Simulation summary

formula & space group & system & method & result \\
\hline
SrPtZn & #187 & zinc-site nickel ($\mathrm{Ni_{Zn}}$), substituted fraction x = 1/8 & r2SCAN+rVV10 & DOS within ~0.4 eV of E$_F$ 0.441 states/eV per atom \\
L12 NbRh$_3$ & - & rhodium-site copper ($\mathrm{Cu_{Rh}}$), dopant: Cu, 8.33% & HSE06 & DOS within ~0.4 eV of E$_F$ 0.465 states/eV per atom \\
Ba$_3$Mg$_2$Zn & #123 & zinc-site cadmium ($\mathrm{Cd_{Zn}}$), substituted fraction x = 1/4 & HSE06 & DOS within ~0.4 eV of E$_F$ 0.787 states/eV per atom \\
MnPt$_4$PdAs & #123 & neutral palladium self-interstitial ($\mathrm{Pd_{i}}$), supercell of 28 atoms & r²SCAN & DOS within ~0.4 eV of E$_F$ 0.373 states/eV per atom; spin polarization near E$_F$ 24.40 %; net spin magnetization integrated over the cell 18.03 Bohr magnetons; maximum local spin moment 4.300 Bohr magnetons \\
La6BiO12 & R-3 & Cl substituting for O (next to 1 Bi), 1 in 24 & SG4 & DOS within ~0.4 eV of E$_F$ 0.725 states/eV per atom \\
palladium monotelluride & #166 & neutral hydrogen interstitial ($\mathrm{H_{i}}$), supercell of 28 atoms & optB86b-vdW & DOS within ~0.4 eV of E$_F$ 0.510 states/eV per atom \\
Mg$_2$PtGaO$_6$ & #146 & - & r²SCAN & DOS within ~0.4 eV of E$_F$ 0.440 states/eV per atom \\
Y$_5$SnTe$_4$ & #87 & neutral tin self-interstitial ($\mathrm{Sn_{i}}$), supercell of 30 atoms & r2SCAN+SOC & DOS within ~0.4 eV of E$_F$ 0.383 states/eV per atom \\